Calculated properties

niobia in #59 by r2SCAN meta-GGA -> lattice constant a 3.822 Å, lattice constant b 12.92 Å, lattice constant c 3.976 Å, density 4.495 g/cm³, mean distance to the nearest neighbour 1.855 Å, shortest distance between two atoms 1.776 Å; vs measured: Nb2O5 (phase not stated): density = 4.47 g/cm³ (theoretical (fully dense))
gallium(III) nitride in #36, carbon-on-nitrogen substitution, doped at 1 in 16, biaxially strained by +1.5% in the (11-20) plane by DFT (PBE) -> lattice constant a 3.194 Å, lattice constant b 5.656 Å, lattice constant c 5.320 Å, mean distance from the doped site to its 4 nearest neighbours 1.981 Å, change in volume per atom 0.072 %
SnGe$_2$SeTe$_2$ in #156, gallium-on-germanium substitution (3-fold site), 1/8 substitution by r2SCAN meta-GGA -> lattice constant a 4.169 Å, lattice constant c 11.17 Å, mean distance from the doped site to its 3 nearest neighbours 2.888 Å, change in volume per atom -0.624 %
IrTiO$_4$ in #113, chromium-on-titanium substitution, 1/4 substitution by DFT (PBEsol) -> lattice constant a 4.568 Å, lattice constant c 5.984 Å, mean distance from the doped site to its 6 nearest neighbours 1.903 Å, change in volume per atom -1.309 %